First-principles data

N2O4 (space group P-1) | r²SCAN+rVV10 | density 2.06 g/cm³ | energy above competing phases 13 meV/atom | cohesive energy 3.72 eV/atom [measured: N2O4 (solid, Im-3): density = 1.979 g/cm³ (78 K)]
FeSrH₈ (space group P2₁/m) | GGA-PBE | density 3.04 g/cm³ | energy above competing phases 19 meV/atom | cohesive energy 2.68 eV/atom
SbAsO₃ (space group P2₁/c), orbitals: As O Sb | r²SCAN+D4 | computed band gap of a free layer 4.32 eV
NbRuNa₂O₆ (space group C2/m) | r²SCAN+rVV10 | magnetic moment 0.00 μB/atom